{"compound": "amorphous In-Ga-Zn oxide (In:Ga:Zn = 3:2:1)", "system": "Zn atom (bonded to 4 O; 2.51 Å from the defect) at an O vacancy with one H 2.8 Å away (charge -1; as H on metal; the missing O was bonded to 4 In; the metals nearest to the vacant site are In at 1.7 Å, In at 2.0 Å, In at 2.2 Å, In at 2.4 Å and Ga at 3.4 Å)", "method": "r2SCAN meta-GGA", "remark": "such values missed their lab check; a learned potential made the glass; it may ionize in a larger cell; metals trap two of the electrons, and in HSE06 such forms are almost never as stable as charge +1", "⁶⁷Zn quadrupolar coupling constant C_Q [MHz]": 31.4, "asymmetry parameter of the nuclear quadrupole interaction": 0.12}
{"compound": "gaseous RhCp(C4H6)", "system": "name: (butadiene)(cyclopentadienyl)rhodium", "method": "binary-encounter-Bethe (BEB) theory on G0W0 levels//ωB97X-D3(BJ)", "remark": "not checked against measurements", "k_ion (Maxwellian electrons, k_BT = 2 eV) [m³/s]": 1.8e-15, "k_ion (Maxwellian electrons, k_BT = 3 eV) [m³/s]": 1.1e-14, "k_ion (Maxwellian electrons, k_BT = 5 eV) [m³/s]": 5.4e-14, "k_ion (Maxwellian electrons, k_BT = 10 eV) [m³/s]": 2.4e-13}
{"compound": "near-interface V_S–H defect in an a-HfO2/ML WS2 stack", "system": "d = 1.5 Å from interface 1 into ML WS2", "method": "HSE06+D3(BJ)", "remark": "one site in one model; the passivant doesn't stay bonded at the defect; its depth differs with its charge", "net magnetic moment (spin only) in charge state -1 [μ_B]": 0.00, "distance from the H atom to its nearest bonded neighbor, O, in the -1 charge state [angstrom]": 0.973, "intrinsic atomic orbital charge, H atom, q = -1 [e]": 0.36}
{"compound": "amorphous In-Ga-Zn oxide (In:Ga:Zn = 1:4:1)", "system": "Ga atom (bonded to 4 O at 1.84 to 1.89 Å) (the higher in coupling of 2 such), defect-free, quenched sample 3", "method": "r2SCAN with semicore states", "remark": "such values missed their lab check; a learned potential made the glass", "C_Q (e²qQ/h) of ⁷¹Ga [MHz]": 14.9}
{"compound": "monoclinic HfO2(010) between Pt(111) electrodes", "system": "added C atom (bonded to 3 Pt at 1.98 to 2.06 Å and 2 Hf at 2.38 to 2.66 Å; 1.3 Å outside the electrode's outer plane) at C on O's site (1.3 Å outside the electrode's outer plane) in a stack", "method": "LAK ΔSCF on r2SCAN geometries", "remark": "atoms' shifts narrowly missed their lab check; one small model of the interface; atoms move off their sites; the oxide's binding energies are probably too high", "C 1s core-electron binding energy (CEBE) from the Fermi level, with one-line calibration to experiment [eV]": 283.60}
{"compound": "baddeleyite-type hafnium oxide", "system": "Sc atom occupying a Hf lattice site next to a C atom occupying an O lattice site, charge 0, spin 1/2, on the O site with 3 Hf at a mean 2.08 Å, about C1 symmetry, nucleus: O with 4 Hf at 2.16 to 2.24 Å, 2.64 Å from the atom with the most spin", "method": "DD-PBE0 on HSE06 geometries", "¹⁷O A_iso [MHz]": -13.9, "anisotropic part b of the ¹⁷O hyperfine interaction (A∥ = a_iso + 2b) [MHz]": -4.79, "¹⁷O C_Q [MHz]": -0.97, "net unpaired spin inside the atomic Voronoi polyhedron [electrons]": 0.030}
{"compound": "low quartz (silica)", "system": "P atom occupying a Si lattice site next to a Ga atom occupying a Si lattice site, lowest formation energy configuration for each q", "method": "HSEsol", "remark": "not checked against measurements", "V_rel (q = +1, E_F = VBM) [Å³]": -1.6, "relaxation volume ΔV_rel of the +1 charge state, Fermi energy at the conduction band edge [Å³]": 15.1}
{"compound": "non-crystalline In-Zn oxide of metal composition In:Zn = 2:1", "system": "O atom (neighbours Zn at 1.91 Å (which has 4 O), Zn at 1.93 Å (4 O), In at 2.10 Å (6 O)), quenched sample no. 5, free of defects, convolved with a 1 eV broadening function, energies calibrated on the observed peak of ZnO", "method": "r2SCAN with half a core hole", "remark": "not checked against measurements; a learned potential made the glass", "O K-edge absorption cross section at the 1st of 4 peaks [Mb]": 0.71, "absolute height of the 2nd of 4 peaks in the oxygen K-edge absorption spectrum [Mb]": 1.00, "photoabsorption cross-section σ at the 3rd of 4 O K-edge peaks [Mb]": 0.73, "σ_abs at the 4th of 4 O K-edge maxima [Mb]": 0.54}
{"compound": "fluorinated m-HfO2(-111) with 18.3 F/nm²", "system": "reaction Hf(tfac)2* + F* + Htfac(g) → Hf(tfac)3* + HF(g) (tfac = trifluoroacetylacetonate) at a top Hf atom (originally bonded to 6 F; already out on the surface, 6.3 Å from its lattice site), on a reconstructed surface, cell area 1.31 nm²", "method": "rev-vdW-DF2//r2SCAN+rVV10", "remark": "not checked against measurements; a state may be metastable; crowded by its periodic images; the surface has many rebuilt forms, and lower ones may exist; the surface is metastable, as it has a lower form", "energy change on ligand uptake [eV]": 0.66}
{"compound": "h-BN", "space_group": "P63/mmc", "system": "Al on B's site next to B on N's site, at the measured lattice, charge +1, spin 1/2, about Cs symmetry, nucleus: B with 2 N at 1.40 to 1.46 Å and 1 B at 1.60 Å, 1.6 Å from the atom with the most spin, mean of 2 alike", "method": "HSE06 hybrid DFT", "boron-11 quadrupole coupling constant (QCC) [MHz]": 3.92, "nuclear quadrupole coupling asymmetry η": 0.27, "net unpaired spin inside the atomic Voronoi polyhedron [electrons]": 0.030, "s-orbital spin population in the atom's PAW sphere [electrons]": -0.004, "net p-electron spin within the atom's projector augmented-wave sphere [electrons]": -0.004}
{"compound": "adsorbate-free W (110) facet", "system": "surface W atom (bonded to 10 W, and to 2 C of the adsorbate; 0.1 Å above the adsorbate-free surface's top heavy atom) beside intact adsorbed C2H4, adsorbed at an areal density of 0.88/nm²", "method": "RPBE ΔSCF on r2SCAN+rVV10 geometries", "remark": "its lab check passed, but had no case like this", "W 4f7/2 BE (vs. E_F, one-point calibration to experiment) [eV]": 31.31, "XPS chemical shift of W 4f7/2 from the substrate component [eV]": -0.08}
{"compound": "bilayer of GaSe-type Ga2SSe (Se-Ga-Ga-S from the bottom) on HfS2 in AbC CbbC stacking", "system": "site order bottom to top, uppercase = anion, coherently strained layers", "method": "optB86b-vdW", "remark": "not checked against measurements", "ΔV (top vacuum − bottom vacuum) [mV]": -114.2}
{"compound": "bare β-Si3N4(0001)", "system": "surface Si atom (bonded to 3 N, and to F of the adsorbate; 0.2 Å below the adsorbate-free surface's top heavy atom; one of 2 alike) beside reacted CHF3 (split into CHF (on N) and 2 × F (on Si)), coverage 0.67 per nm²", "method": "r2SCAN ΔSCF on r2SCAN+rVV10 geometries", "remark": "its lab check passed, but had no case like this; the surface is metastable, as it has a lower form; other products may be lower", "E_B(Si 2p3/2) (adsorbate-free surface E_vac = 0, calibrated to one experimental line) [eV]": 106.81, "XPS chemical shift of Si 2p3/2 from the substrate component [eV]": 0.00, "Si 2p3/2 core-level shift excluding final-state screening, relative to the same line of the substrate [eV]": -0.32, "Si 2p3/2 core-level shift from the substrate line (final-state part only) [eV]": 0.32}
{"compound": "InAl3P4", "space_group": "P-43m, #215", "system": "Co interstitial, ordered phase of the alloy", "method": "r2SCAN with HSE06 band edges", "remark": "a lower state may be missing; such peaks were too low in GaN", "luminescence band maximum for radiative capture of a hole by the defect with charge 0 [eV]": 1.39}
{"compound": "N diffusion in fcc Cu (bulk)", "method": "r2SCAN meta-GGA", "remark": "this method missed its lab check", "energy of N in the substitutional position above its ground-state configuration there [eV]": 0.80, "relative stability of the N interstitial (energy above the lowest-energy N state there) [eV]": 0.00}
{"compound": "Mo2C", "space_group": "Pbcn", "system": "Be on Mo's site, rich limits set by the pure elements or spontaneous vacancies, ignoring other compounds", "method": "r2SCAN meta-GGA", "remark": "not checked against measurements", "dissolution energy of Be from bulk Be (Mo-rich) [eV]": 1.26, "dissolution energy of Be from bulk Be (C-rich) [eV]": 1.00}
{"compound": "aqueous [AuBr(H2O)]", "system": "linear, singlet", "method": "B3LYP-D4/C-PCM with no outer waters", "maximum harmonic vibrational wavenumber [cm-1]": 3787}
{"compound": "single Hf adatom on suspended single-layer 1H-MoS2 in which one vertical S pair is replaced by O", "system": "adsorption configuration, supercell of 81 atoms excluding the adatom", "method": "HSE06+rVV10 on r2SCAN+rVV10 geometries", "highest occupied level relative to vacuum on the atom side [eV]": -5.72, "LUMO level, with the atom-side vacuum level as zero [eV]": -4.01}
{"compound": "amorphous HfOF2", "system": "ligand transfer F* + Sn(acac)2 → acac* + SnF(acac), which hands acac to a top Hf atom (originally bonded to 6 F), 1.39 nm² cell", "method": "r2SCAN+rVV10", "remark": "not checked against measurements; one site of one small amorphous model", "adsorption energy before reaction (negative if bound) [eV]": -1.33, "energy change of reaction, separated reactants to products after desorption [eV]": -0.85, "energy of the adsorbed products relative to the separated reactants, before desorption [eV]": -1.78, "energy of the desorbed gaseous product relative to its adsorbed state [eV]": 0.93}
{"compound": "non-crystalline In-Ga oxide of metal composition In:Ga = 1:1", "system": "O atom (neighbours Ga at 1.89 Å (which has 5 O), Ga at 2.00 Å (5 O), In at 2.18 Å (7 O), In at 2.29 Å (6 O)), quenched sample no. 8, free of defects, convolved with a 1 eV broadening function, energies calibrated on the observed peak of ZnO", "method": "r2SCAN with half a core hole", "remark": "not checked against measurements; a learned potential made the glass", "O K-edge absorption cross section at the 1st of 2 peaks [Mb]": 1.14, "absolute height of the 2nd of 2 peaks in the oxygen K-edge absorption spectrum [Mb]": 1.20}
{"compound": "InP", "space_group": "F-43m", "system": "Si on P's site at the In core of the 30° Shockley partial, Burgers vector 1/6⟨112⟩, line along ⟨110⟩, glide plane (111), core structure: glide set, with its core atoms paired along the line, one defect per 16.7 Å of line", "method": "r2SCAN meta-GGA", "remark": "not checked against measurements", "bulk defect level (0/-1) above E_v [eV]": 0.08}
{"compound": "non-crystalline In-Zn oxide of metal composition In:Zn = 5:1", "system": "H atom (neighbours Zn at 1.79 Å (which has 4 O), In at 2.03 Å (4 O); nearest O at 2.67 and 2.70 Å) at an O vacancy with one H 2.6 Å away (charge 0; as H on metal; the missing O was bonded to 3 In; the metals nearest to the vacant site are In at 2.0 Å, In at 2.1 Å, In at 2.3 Å, Zn at 3.3 Å and Zn at 3.3 Å)", "method": "r2SCAN meta-GGA", "remark": "a learned potential made the glass; it may ionize in a larger cell; this form is never the stable one in HSE06", "s-orbital spin population in the atom's PAW sphere [electrons]": 0.010}
{"compound": "decomposition of surface-bound SiCl4 to surface-bound SiCl3 and Cl on Si-terminated Mo3Si(110) bearing an Cl precoverage of 7.4 per nm²", "system": "1.35 nm² surface supercell", "method": "harmonic transition-state theory on r2SCAN+rVV10//rev-vdW-DF2", "remark": "the same calculation in rev-vdW-DF2 missed its lab check on clean surfaces' barriers; the layer rearranges into a higher form than its reference, and a lower one may exist; may be too fast, as any rise to the separated fragments isn't counted", "log10 of the forward rate constant in s⁻¹ at 200 °C": -8.5, "log10 of the forward rate constant in s⁻¹ at 300 °C": -5.0, "log10 of the forward rate constant in s⁻¹ at 400 °C": -2.5, "log10 of the reactive sticking coefficient at 300 °C, neglecting site blocking by the layer": -17.9}
{"compound": "otherwise H-covered cubic SiC(001)-2×1 (3C polytype)", "system": "reaction SiH4(g) → SiH3* + H* (dissociative adsorption) at the two atoms of one dimer (bare Si and bare Si), surface cell area 1.52 nm²", "method": "rev-vdW-DF2//r2SCAN+rVV10", "remark": "r2SCAN+rVV10 missed its lab check on barriers", "activation barrier from the adsorbed state [eV]": 0.17, "energy of the transition state above the separated reactants [eV]": -0.27, "reverse activation barrier E_a(rev) [eV]": 2.52, "overall energy barrier (largest rise from any state to a later one) [eV]": 0.17}
{"compound": "AlN(0001) slab with three F adatoms per four first-layer Al atoms", "system": "O atom (bonded to C) of intact adsorbed CO, adsorbed at an areal density of 1.00/nm²", "method": "r2SCAN ΔSCF on r2SCAN+rVV10 geometries", "remark": "its lab check passed, but had no case like this; the slab has an unscreened polarization field; the slab's own field lowers the top's lines by roughly 0.55 eV against the substrate's; a bond of the surface opens; less sure, as electrons probably drifted into a level that the hole pulls down", "E_B(O 1s) (adsorbate-free surface E_vac = 0, calibrated to one experimental line) [eV]": 541.62}
{"compound": "metal-ferroelectric-metal stack of (111)-oriented Pca2_1 Hf0.5Zr0.5O2 and Pt(111) electrodes at zero bias", "system": "6 cation planes thick, ordered alloy, fcc Pt strained to fit the film, abrupt single-domain model, polarization counted from cubic fluorite, with W in place of all the outermost cations and 1 O added for each outermost cation at its top interface, polarized toward the top interface", "method": "r2SCAN+rVV10", "remark": "not checked against measurements; an electrode reconstructed; the film became distorted at an interface", "out-of-plane electric field in the film (negative when opposite to the polarization) [MV/cm]": -3.4}
{"compound": "bare (110)-oriented Mo", "system": "band of the antisymmetric deformation of CH3 bonded to Al and Mo (the lower in wavenumber of 2 such; one mode per cell) at the reacting site after the step AlMe3 → AlMe2* + Me*, 1.1 nm² supercell", "method": "DFT (PBEsol)", "remark": "not checked against measurements; the product may have lower forms", "infrared intensity I_⊥ (per cell, field perpendicular to the surface plane) [km/mol]": 2.4}
{"compound": "Si(001)–HfO2 interface", "system": "O atom (bonded to 1 H at 0.97 Å, 1 Si at 1.76 Å and 1 Hf at 2.22 Å; bonded to the added H; 0.8 Å into the amorphous HfO2 from the interface) at an O vacancy with added H (charge +3; 0.5 Å into the amorphous HfO2 from the interface) in a stack", "method": "r2SCAN ΔSCF on HSE06 geometries", "remark": "atoms' shifts narrowly missed their lab check; one small model of the interface; includes a wider rearrangement of the stack; atoms move off their sites; the passivant doesn't stay bonded at the defect", "O 1s binding energy shift relative to the average inside the defect-free amorphous HfO2 [eV]": 3.22}
{"compound": "bare (111)-oriented Ir", "system": "band of the C-C stretch of CH bonded to two C and Ru (mixed with the bend of CH bonded to two C and Ru; the lower in wavenumber of 2 such; 5 modes per cell) at the reacting site after the step Ru(EtCp)2 → C14H17Ru* + H* (Ru(EtCp)2 dissociates at a C-H bond of an ethyl's CH3), 1.0 nm² supercell", "method": "DFT (PBEsol)", "remark": "such values missed their lab check in r2SCAN+rVV10; the product may have lower forms", "intensity-weighted harmonic frequency ΣI_iω_i/ΣI_i [cm-1]": 1359}
{"compound": "calcium at the coincidence-lattice interface between the (111) face of Cu and the (0001) face of Ru", "system": "substitutional solute, most open Cu site, 0.72 nm² of interface per solute atom, 13:12 commensurate surface cells, in-plane rotation 16.1°, ruthenium strained -2.7% and -2.7%", "method": "r2SCAN meta-GGA", "remark": "not checked against measurements; an idealized interface, with no sites tried inside the Ru", "E_seg relative to a substitutional site in bulk Cu (negative if bound) [eV]": -0.54}
{"compound": "gaseous InCl3(CO)", "system": "name: carbonyltrichloroindium", "method": "binary-encounter-Bethe (BEB) theory on Hartree-Fock orbitals with an ωB97M-V threshold", "remark": "not checked against measurements", "total electron impact ionisation cross-section at 12 eV [Å²]": 0.0840}
{"compound": "RhAl", "space_group": "Pm-3m", "system": "randomly placed Si atoms on Al sites, 11.8 per 100 lattice sites, or 24% of the Al sites", "method": "DFT (PBEsol)", "remark": "a cell changed shape, which a film might not allow", "typical nearest-neighbor distance d(Si–Si) [angstrom]": 3.02, "typical separation of Si from its nearest Al neighbour [angstrom]": 2.91, "typical separation of Si from its nearest Rh neighbour [angstrom]": 2.49, "typical nearest-neighbor distance d(Al–Al) [angstrom]": 2.88, "typical separation of Al from its nearest Rh neighbour [angstrom]": 2.55, "typical nearest-neighbor distance d(Rh–Rh) [angstrom]": 2.87}